Simulation summary

A (110) film of Ti4AgZn (about 8 Å thick, with Li for the outermost Ag) was studied in r2SCAN, where its electronic DOS in a window of about ±0.2 eV centered on the Fermi energy equals 0.697 states/eV per atom, its near-E_F spin polarization equals 9.82 % and its max. atomic spin moment m_s equals 1.222 μ_B. Within r2SCAN, a (10-10) surface slab of InCu (about 11 Å thick, with Au for the outermost In) is found to have an electronic DOS in a window of about ±0.2 eV centered on the Fermi energy of 0.378 states/eV per atom. Within LDA, BiCdSb(11-20) (P3m1, #156) (12.8 Å film) is found to have an electronic DOS in a window of about ±0.2 eV centered on the Fermi energy of 0.471 states/eV per atom. Rh5ZrSc4(101) (P4/mmm, #123) (12.4 Å film) was studied in HSE03, where its electronic DOS in a window of about ±0.2 eV centered on the Fermi energy equals 0.528 states/eV per atom. Within mBEEF, Pd4PtMg(100) (Cmmm, #65) (3.9 Å film) is found to have an electronic DOS in a window of about ±0.2 eV centered on the Fermi energy of 1.182 states/eV per atom. The (010) surface of PdNi3 (C2/m) (7.7 Å film) was studied in PBEsol, where its electronic DOS in a window of about ±0.2 eV centered on the Fermi energy equals 1.710 states/eV per atom, its near-E_F spin polarization equals -81.34 % and its max. atomic spin moment m_s equals 0.866 μ_B. The (10-10) surface of AuCu2Sn3 (P-3m1) (10.9 Å film) was studied in HSE12s, where its electronic DOS in a window of about ±0.2 eV centered on the Fermi energy equals 0.376 states/eV per atom. ScBa2O4(001) (I4/mmm, #139) (19.8 Å film) was studied in OFR2, where its electronic DOS in a window of about ±0.2 eV centered on the Fermi energy equals 1.205 states/eV per atom. Within PBEsol, TiCoScSi2(010) (C2/m, #12) (5.8 Å film) is found to have an electronic DOS in a window of about ±0.2 eV centered on the Fermi energy of 1.063 states/eV per atom. A 2D slab of cobalt(II) telluride (P4/nmm, #129) (4 layers) was studied in TASK, where its electronic DOS in a window of about ±0.2 eV centered on the Fermi energy equals 0.930 states/eV per atom. Within BLYP, TiTaNbIr (F-43m) is found to have an electronic DOS in a window of about ±0.2 eV centered on the Fermi energy of 0.776 states/eV per atom and a mean carrier speed at the Fermi energy of 3.865 10⁵ m/s. Within PBEsol, AlFe3Ge(10-11) (R-3m, #166) (16.8 Å film) is found to have an electronic DOS in a window of about ±0.2 eV centered on the Fermi energy of 0.603 states/eV per atom, a near-E_F spin polarization of -28.06 % and a max. atomic spin moment m_s of 2.079 μ_B. Within rev-vdW-DF2, Zn2Rh2Y(100) (P4/mbm, #127) (14.4 Å film) is found to have an electronic DOS in a window of about ±0.2 eV centered on the Fermi energy of 0.420 states/eV per atom. Pt2PdB (Cmcm) was studied in HSE12s, where its electronic DOS in a window of about ±0.2 eV centered on the Fermi energy equals 0.327 states/eV per atom. Pd5Te(110) (C2/m, #12) (9.2 Å film) was studied in vdW-DF-cx, where its electronic DOS in a window of about ±0.2 eV centered on the Fermi energy equals 0.681 states/eV per atom. Within PBEsol, the (11-20) surface of CoPd3Ni3 (R3m) (3.9 Å film) is found to have an electronic DOS in a window of about ±0.2 eV centered on the Fermi energy of 1.597 states/eV per atom, a near-E_F spin polarization of -68.61 % and a max. atomic spin moment m_s of 1.999 μ_B.